Calculated properties

compound	case	functional	remark	charge state stable for all Fermi levels in the Si band gap [e]
missing O atom near the interface of a SiO$_2$ film on Si(110)	site in the amorphous SiO$_2$ film, 4.7 Å off interface 2, CN = 2 (Si)	HISS	one site in one model; shallow levels aren't counted	0.00
Si$_4$O$_5$N$_2$ on (001) silicon	Si dangling bond (backed by three Si, a model of the Pb1 centre) with N in place of the Si near the interface, at a depth of 1.1 Å in the Si from interface 2	r2SCAN meta-GGA	one site in one model; shallow levels aren't counted	0.00
Si dangling bond (backed by two Si and one O) with added OH near the interface of HfO2 on Si(001)	0.6 Å above the lower Si(001)/HfO$_2$ interface, in the Si, interface 2	HISS	one site in one model; shallow levels aren't counted; a lower structure may be missing	0.00
H interstitial near the interfaces of HfO$_2$ on SiO$_2$ on Si(110)	1.7 Å into the amorphous HfO2 from interface 3, the second interface of SiO2 with HfO2, bonded to 1 O at charge +1, bonded to 2 Hf at charge -1	TASK	one site in one model; shallow levels aren't counted	1
H-decorated N dangling bond at an Si–N–Si site close to the Si$_3$N$_4$-on-Si(001) interface	within non-crystalline Si$_3$N$_4$, 0.4 Å from interface no. 1	HSE06 hybrid DFT	one site in one model; shallow levels aren't counted; a lower structure may be missing	0.00